DFT results

According to PBEsol, MgCoAl₄O₈ in F-43m, No. 216 has a net magnetization of 0.2 μ_B/atom.